{"compound": "monoclinic SrBiCdFeO6", "space_group": "P21, #4", "system": "gap: HSE06, wavelength: 589, thickness: 500", "method": "r2SCAN+U with independent particles and HSE06's gap, at long wavelengths", "long-wavelength refractive index (IPA)": 2.35, "Δn(ω→0) in the IPA": 0.056}